Calculated properties

Within PBEsol on HSE06 geometries, substitutional Y on the Hf site in HfSiO4 (space group I41/amd, No. 141) (charge 0, spin 1/2, about C1 symmetry, nucleus: O with 1 Si at 1.66 Å and 2 Hf at 2.11 to 2.82 Å, with the most spin) (remark: the defect's images may have set the spin's place) is found to have a ¹⁷O hyperfine coupling (Axx + Ayy + Azz)/3 of -28.8 MHz, an electron–nuclear dipolar coupling constant T for ¹⁷O (A∥ = A_iso + 2T) of -61.9 MHz, a nuclear quadrupole coupling constant of ¹⁷O of -5.73 MHz and a N↑ − N↓ in the atom's Voronoi cell of 0.394 electrons.

Within DD-PBE0 on HSE06 geometries, a defect pair of substitutional Mg on the Al site and an Al vacancy in theta-Al2O3 (space group C2/m, No. 12) (charge -1, spin 3/2, on the Al site with 4 O at a mean 1.77 Å and the Al site with 6 O at a mean 1.93 Å, about Cs symmetry, nucleus: O with 3 Al at 1.89 to 1.91 Å and 1 O at 2.17 Å, 5.57 Å from the atom with the most spin) (remark: the ground state is unsure) is found to have a ¹⁷O hyperfine coupling (Axx + Ayy + Azz)/3 of -12.3 MHz, an electron–nuclear dipolar coupling constant T for ¹⁷O (A∥ = A_iso + 2T) of -30.5 MHz, a nuclear quadrupole coupling constant of ¹⁷O of -8.75 MHz and a N↑ − N↓ in the atom's Voronoi cell of 0.554 electrons.

W on Hf's site next to a vacancy of Hf in monoclinic HfO2 (space group P21/c) (charge -1, spin 1/2, about C1 symmetry, nucleus: O with 2 Hf at 2.11 to 2.22 Å, with the most spin) was studied in DD-PBE0 on HSE06 geometries (remark: this charge is never the stable one), where its ¹⁷O hyperfine coupling (Axx + Ayy + Azz)/3 equals -41.1 MHz, its electron–nuclear dipolar coupling constant T for ¹⁷O (A∥ = A_iso + 2T) equals -129 MHz, its nuclear quadrupole coupling constant of ¹⁷O equals -15.2 MHz and its N↑ − N↓ in the atom's Voronoi cell equals 0.888 electrons.

Within PBEsol on HSE06 geometries, a defect pair of substitutional Cu on the Zn site and substitutional Sn on the Zn site in wurtzite ZnO (charge +2, spin 1/2, about C1 symmetry, nucleus: O with 1 Cu at 1.89 Å and 3 Zn at 1.95 to 2.01 Å, 1.89 Å from the atom with the most spin) is found to have a ¹⁷O hyperfine coupling (Axx + Ayy + Azz)/3 of -12.9 MHz, an electron–nuclear dipolar coupling constant T for ¹⁷O (A∥ = A_iso + 2T) of -16.3 MHz, a nuclear quadrupole coupling constant of ¹⁷O of -1.60 MHz and a N↑ − N↓ in the atom's Voronoi cell of 0.099 electrons.

Within DFT-HSE06, a defect pair of substitutional Sr on the Hf site and substitutional W on the Hf site in ordered Hf0.5Zr0.5O2 (space group Pc, No. 7) (polar orthorhombic phase, Hf and Zr in alternate (001) planes, charge +1, spin 1/2, about C1 symmetry, nucleus: O with 1 O at 2.08 Å, 2 Zr at 2.20 to 2.33 Å and 2 Hf at 2.21 to 2.24 Å, 2.08 Å from the atom with the most spin) (remark: this charge is never the stable one) is found to have a ¹⁷O hyperfine coupling (Axx + Ayy + Azz)/3 of -74.0 MHz, an electron–nuclear dipolar coupling constant T for ¹⁷O (A∥ = A_iso + 2T) of -58.6 MHz, a nuclear quadrupole coupling constant of ¹⁷O of -5.36 MHz, a ηQ of 0.29, a N↑ − N↓ in the atom's Voronoi cell of 0.354 electrons and a l = 0 projected spin population in the atom's PAW sphere of 0.011 electrons.

Substitutional Os on the Zr site in baddeleyite (ZrO2) (charge +1, spin 3/2, about C1 symmetry, nucleus: O with 1 Os at 2.04 Å and 3 Zr at 2.23 to 2.52 Å, 2.04 Å from the atom with the most spin) was studied in DD-PBE0 on HSE06 geometries, where its ¹⁷O hyperfine coupling (Axx + Ayy + Azz)/3 equals -2.89 MHz, its electron–nuclear dipolar coupling constant T for ¹⁷O (A∥ = A_iso + 2T) equals 3.38 MHz, its nuclear quadrupole coupling constant of ¹⁷O equals -3.68 MHz and its N↑ − N↓ in the atom's Voronoi cell equals 0.117 electrons.

Substitutional Ru on the Ti site in rutile TiO2 (space group P42/mnm, No. 136) (charge 0, spin 1, about D2h symmetry, nucleus: O with 2 Ti at 1.91 to 1.97 Å and 1 Ru at 2.00 Å, 2.0 Å from the atom with the most spin, mean of 4 alike) was studied in DFT-HSE06, where its ¹⁷O hyperfine coupling (Axx + Ayy + Azz)/3 equals -1.58 MHz, its electron–nuclear dipolar coupling constant T for ¹⁷O (A∥ = A_iso + 2T) equals -4.77 MHz, its nuclear quadrupole coupling constant of ¹⁷O equals -3.87 MHz, its ηQ equals 0.36, its N↑ − N↓ in the atom's Voronoi cell equals 0.046 electrons and its l = 0 projected spin population in the atom's PAW sphere equals 0.001 electrons.

A defect pair of substitutional B on the Mg site and substitutional N on the O site in MgO (space group Fm-3m, No. 225) (charge +1, spin 1/2, about Cs symmetry, nucleus: O with 5 Mg at 1.99 to 2.06 Å, 2.9 Å from the atom with the most spin, mean of 2 alike) was studied in r2SCAN on HSE06 geometries (remark: this charge is never the stable one; in a test radical the isotropic part was over 25% off the all-electron value), where its ¹⁷O hyperfine coupling (Axx + Ayy + Azz)/3 equals -4.69 MHz and its electron–nuclear dipolar coupling constant T for ¹⁷O (A∥ = A_iso + 2T) equals -5.59 MHz.

Within DD-PBE0 on HSE06 geometries, a defect pair of substitutional Fe on the Ga site and substitutional Zn on the Ga site in beta-Ga2O3 (charge -1, spin 5/2, on the Ga site with 4 O at a mean 1.84 Å and the Ga site with 6 O at a mean 2.00 Å, about C1 symmetry, nucleus: O with 3 Ga at 1.85 to 2.09 Å and 1 Fe at 2.15 Å, 2.15 Å from the atom with the most spin) is found to have a ¹⁷O hyperfine coupling (Axx + Ayy + Azz)/3 of -9.28 MHz, an electron–nuclear dipolar coupling constant T for ¹⁷O (A∥ = A_iso + 2T) of -2.60 MHz, a nuclear quadrupole coupling constant of ¹⁷O of -2.68 MHz and a N↑ − N↓ in the atom's Voronoi cell of 0.065 electrons.